DFT results

Calculations on a surface O atom (bonded to H and Si, and to Mo of the adsorbate; donating an H bond to O; 0.3 Å below the adsorbate-free surface's top heavy atom) beside intact adsorbed MoOCl4 on α-cristobalite SiO2(101) with 4.9 single silanols per nm² (coverage 0.61 per nm²) with r2SCAN+rVV10 yield an O–H bond length of 0.98 Å, an O–Si bond length of 1.66 Å, an O–Mo bond length to the adsorbate of 2.47 Å and a H···O hydrogen-bond length (as donor) of 2.07 Å.

With r2SCAN+rVV10, we obtain for an O atom (in HO2; bonded to H and O, and to Ru of the surface) of reacted O2 (turned into HO2 (with H from the slab, on Ru)) on Ru(0001) fully covered with fcc-site H (surface concentration Γ = 0.99 nm⁻²) (remark: other products may be lower) an O–H bond length of 0.97 Å, a bonded O–O distance of 1.49 Å, a distance from adsorbate O to the bonded surface Ru atom of 2.34 Å and a vertical distance above the highest heavy atom of the adsorbate-free surface of 2.2 Å.

With r2SCAN+rVV10, we obtain for a surface O atom (bonded to H, and to Si of the adsorbate; donating an H bond to O; 0.1 Å below the adsorbate-free surface's top heavy atom) beside reacted SiBr4 (split into Br3HOSi (with OH from the slab, with no bond to the surface) and Br (on Al)) on amorphous Al2O3 surface with OH at an areal density of 7.2 nm⁻² (surface concentration Γ = 0.90 nm⁻²) (remark: one small patch, and a learned potential made the glass; the surface is metastable, as it has a lower form; other products may be lower) an O–H bond length of 1.00 Å, an O–Si bond length to the adsorbate of 1.59 Å and a H···O hydrogen-bond length (as donor) of 1.65 Å.

With r2SCAN+rVV10, we obtain for a surface O atom (bonded to H and 2 Zn; 0.2 Å above the adsorbate-free surface's top heavy atom) beside the adsorbed product of the step O-GaEt2* + H2O → O-GaEt(OH)* + C2H6 (earlier: GaEt3 binds at O-H and loses Et as C2H6) on hydroxylated wurtzite ZnO(0001) surface with 5.6 OH per nm² in bridge sites (surface concentration Γ = 0.92 nm⁻²) (remark: the slab has an unscreened polarization field; the product may have lower forms) an O–H bond length of 0.96 Å, a smallest bond length d(O–Zn) of 2.05 Å and a max. O-Zn bond distance of 2.08 Å.

Calculations on an O atom (bonded to H and C; donating an H bond to O) of intact adsorbed acetic acid on amorphous HfO2 surface with OH at an areal density of 6.7 nm⁻² (surface concentration Γ = 0.84 nm⁻²) with r2SCAN+rVV10 (remark: one small patch, and a learned potential made the glass) yield an O–H bond length of 1.04 Å, an O–C bond length of 1.30 Å, a H···O hydrogen-bond length (as donor) of 1.51 Å and a vertical distance above the highest heavy atom of the adsorbate-free surface of -1.1 Å.

Calculations on a surface O atom (bonded to H and 5 Mg; donating 2 H bonds to O; 0.1 Å above the adsorbate-free surface's top heavy atom) beside reacted acetic acid (split into C2H3O2 (on Mg) and H (on O)) on bare (100) face of MgO (surface concentration Γ = 0.71 nm⁻²) with r2SCAN+rVV10 (remark: other products may be lower) yield an O–H bond length of 0.98 Å, a smallest bond length d(O–Mg) of 2.09 Å, a max. O-Mg bond distance of 2.35 Å and a shortest donated H-bond distance d(H···O) of 1.78 Å.

With r2SCAN+rVV10, we obtain for a surface O atom (bonded to 2 H and In; donating an H bond to Cl, donating an H bond to O; 0.3 Å above the adsorbate-free surface's top heavy atom) beside intact adsorbed HfCl4 on amorphous InGaZnO4 surface with OH at an areal density of 6.9 nm⁻² (surface concentration Γ = 0.86 nm⁻²) (remark: one small patch, and a learned potential made the glass; the surface is metastable, as it has a lower form; a bond of the surface opens) an O–H bond length of 0.99 Å, an O–In bond length of 2.19 Å, a H···O hydrogen-bond length (as donor) of 1.74 Å and a H···Cl hydrogen-bond length (as donor) of 2.02 Å.

With r2SCAN+rVV10, we obtain for a surface O atom (bonded to H and 2 Ir; 0.4 Å above the adsorbate-free surface's top heavy atom) beside the adsorbed product of the step RuCp2 → C10H9Ru* + H* (RuCp2 dissociates at a C-H bond of a ring) on Ir(111) slab with a p(2×2) array of O adatoms in threefold fcc positions (¼ monolayer) (surface concentration Γ = 0.98 nm⁻²) (remark: the product may have lower forms) an O–H bond length of 0.99 Å, a smallest bond length d(O–Ir) of 2.12 Å and a max. O-Ir bond distance of 2.16 Å.

With r2SCAN+rVV10, we obtain for a surface O atom (bonded to H and Ga, and to Ga of the adsorbate; donating an H bond to O; 0.4 Å below the adsorbate-free surface's top heavy atom; one of 2 alike) beside the adsorbed product of the step (O)2GaEt* + H2O → (O)2Ga(OH)* + C2H6 (earlier: GaEt3 binds at O-H and loses Et as C2H6, then the grafted group loses Et as C2H6 to another O-H) on hydroxylated β-Ga2O3(010), with 5.8 terminal OH and 5.8 bridging OH per nm² (coverage 0.73 per nm²) (remark: the product may have lower forms) an O–H bond length of 0.97 Å, an O–Ga bond length of 1.92 Å, an O–Ga bond length to the adsorbate of 1.97 Å and a H···O hydrogen-bond length (as donor) of 2.02 Å.

With r2SCAN+rVV10, we obtain for an O atom (bonded to H and C, and to Co of the surface) of intact adsorbed MeOH on bare Co(0001) surface (surface concentration Γ = 1.19 nm⁻²) an O–H bond length of 0.97 Å, an O–C bond length of 1.44 Å, a distance from adsorbate O to the bonded surface Co atom of 2.13 Å and a vertical distance above the highest heavy atom of the adsorbate-free surface of 2.3 Å.

With r2SCAN+rVV10, we obtain for a surface O atom (bonded to H and 3 Mo; donating an H bond to O; 0.2 Å above the adsorbate-free surface's top heavy atom) beside reacted MeSO3H (split into CH3O3S (on Mo) and H (on O)) on Mo(110), with half a layer of O in threefold hollows (2×1) (coverage 0.89 per nm²) (remark: other products may be lower) an O–H bond length of 0.98 Å, a smallest bond length d(O–Mo) of 2.11 Å, a max. O-Mo bond distance of 2.20 Å and a H···O hydrogen-bond length (as donor) of 1.94 Å.

Calculations on an O atom (in OH; bonded to H, and to Ti of the surface; accepting an H bond from O) of reacted H2O2 (split into OH (on Ti) and OH (on Si and Ti)) on clean C54 TiSi2(001) surface (surface concentration Γ = 0.64 nm⁻²) with r2SCAN+rVV10 (remark: the thin slab distorts; the surface is metastable, as it has a lower form; other products may be lower) yield an O–H bond length of 0.96 Å, a distance from adsorbate O to the bonded surface Ti atom of 1.89 Å, a H···A distance as acceptor A in O–H···A of 1.78 Å and a vertical distance above the highest heavy atom of the adsorbate-free surface of 1.8 Å.

Calculations on an O atom (bonded to H and C, and to Al of the surface) of intact adsorbed iPrOH on bare (10-10) face of AlN (surface concentration Γ = 1.08 nm⁻²) with r2SCAN+rVV10 (remark: at best metastable, as a reacted form is lower) yield an O–H bond length of 0.97 Å, an O–C bond length of 1.48 Å, a distance from adsorbate O to the bonded surface Al atom of 1.89 Å and a vertical distance above the highest heavy atom of the adsorbate-free surface of 1.8 Å.